{"compound": "zinc-blende SiGe", "space_group": "F-43m", "system": "(110) surface, 5.9 Å film, hydrogen-capped", "method": "r2SCAN", "z_max − z_min of the non-H nuclei in the slab [Å]": 3.867, "minimum pair distance r_min (H atoms omitted) [Å]": 2.384}
{"compound": "ZrSn₂S₆", "space_group": "C2/m", "method": "r2SCAN+D3(BJ)", "lattice constant a [Å]": 19.14, "b [Å]": 3.657, "cell parameter along the c axis [Å]": 5.924, "ρ_calc [g/cc]": 4.175, "⟨dNN⟩ [Å]": 2.559, "conventional-cell β [°]": 91.17}
{"compound": "Hf₃C₂N", "space_group": "C2/m", "system": "hafnium-site niobium (site 1 of 2), 1-in-15 replacement", "method": "PBE", "electronic DOS in a window of about ±0.4 eV centered on the Fermi energy [states/eV per atom]": 0.208}
{"compound": "In₂SeS", "space_group": "P3m1", "system": "neutral sulfur-on-selenium antisite defect (site 2 of 2), supercell size: 32 atoms", "method": "PBE+D3(BJ)", "avg. 1NN radial relaxation around the defect (+ outward, − inward) [Å]": -0.030, "largest displacement of a host atom [Å]": 0.031}
{"compound": "Al₂SeS", "space_group": "R3m", "system": "aluminum-site lead (next to 1 Al and 3 Se), 1-in-14 replacement", "method": "PBE+D3(BJ)", "lattice constant a [Å]": 3.645, "cell parameter along the c axis [Å]": 24.00, "average of the 4 shortest interatomic distances from the doping site [Å]": 2.740, "lattice volume change on a per-atom basis [%]": 0.560}
{"compound": "rhodium ditelluride (RhTe₂)", "space_group": "Pnnm", "system": "(100) surface, t_film = 13.5 Å", "method": "PBEsol", "⟨dNN⟩ [Å]": 2.584, "slab thickness between the outermost nuclei [Å]": 13.03, "shortest nearest-neighbor distance [Å]": 2.503}
{"compound": "MgZnO₂", "space_group": "Cm", "system": "(010) surface, t_film = 4.9 Å", "experiment": "Mg0.5Zn0.5O (alloy): band gap = 4.5 eV (film, metastable solid solution)", "method": "PBE0@PBE", "calculated band gap [eV]": 4.65}
{"compound": "3C-SiC", "space_group": "F-43m", "system": "(110) surface, 6.2 Å film, hydrogen-capped", "method": "HSE06@PBE", "EA [eV]": 2.35}
{"compound": "pyrite-type palladium difluoride", "system": "(001) surface, t_film = 5.3 Å", "method": "PBEsol", "remark": "doubtful: the cells may differ in a second way, such as a distortion that only some of them made, so their differences needn't come from the stated change", "⟨dNN⟩ [Å]": 1.994, "slab thickness between the outermost nuclei [Å]": 4.217, "shortest nearest-neighbor distance [Å]": 1.991}
{"compound": "TiPtSTe₃", "space_group": "Pm", "system": "tellurium-site bismuth (site 2 of 3), 1-in-12 replacement", "method": "PBE+D3(BJ)", "substitution energy [eV]": 0.24}
{"compound": "MnO", "space_group": "R-3m", "experiment": "a = 4.45 Å (NaCl type, rhombohedrally distorted)", "method": "PBE", "lattice constant a [Å]": 3.183, "cell parameter along the c axis [Å]": 7.454}
{"compound": "Al2TeSe", "system": "sheet", "method": "PBEsol", "remark": "doubtful", "EA [eV]": 3.74}
{"compound": "LaYTe₆", "system": "neutral tellurium vacancy (next to 4 Te and 2 Y) in a sheet, supercell size: 32 atoms", "method": "PBEsol", "electronic DOS in a window of about ±0.4 eV centered on the Fermi energy [states/eV per atom]": 0.249}
{"compound": "caesium triiodide (CsI₃)", "space_group": "Pnma", "system": "(010) surface, t_film = 10.2 Å", "method": "PET-OMAD-S (machine-learned potential)", "surface energy [J/m²]": 0.05}
{"compound": "Pb₂SSe", "space_group": "P3m1", "method": "r2SCAN", "mh* (harmonic average over directions) [mₑ]": 0.260}
{"compound": "Mn₂ZnAl", "space_group": "P4/mmm", "system": "(110) surface, t_film = 3.8 Å", "method": "PBEsol", "electronic DOS in a window of about ±0.2 eV centered on the Fermi energy [states/eV per atom]": 1.017, "DOS spin polarization near EF [%]": -51.51, "max. atomic spin moment ms [μB]": 3.247}